A Ga-for-Ge substitution in orthorhombic Mg₂GeO₄ (space group Imma, orthorhombic) (sublattice concentration 1/4) was studied in r2SCAN+D3(BJ), where its total magnetic moment per cell equals 1 μB and its largest atomic spin magnetic moment equals 0.166 μB. A Br-for-O substitution (site 3 of 3) in orthorhombic MgSeO₄ (space group Pnma, orthorhombic) (sublattice concentration 1/32) was studied in GGA-PBEsol, where its total magnetic moment per cell equals 1 μB and its largest atomic spin magnetic moment equals 0.321 μB. A Sn-for-vanadium substitution in tetragonal LiVN₂ (space group I4̄2d, tetragonal) (sublattice concentration 1/10) was studied in DD-RSH-CAM, where its total magnetic moment per cell equals 1 μB and its largest atomic spin magnetic moment equals 0.126 μB. Within GGA-PBEsol, a N-for-O substitution (next to 4 Gd) in Gd₂Ti₂O₇ pyrochlore (sublattice concentration 1/28) is found to have a total magnetic moment per cell of 55 μB and a largest atomic spin magnetic moment of 6.824 μB.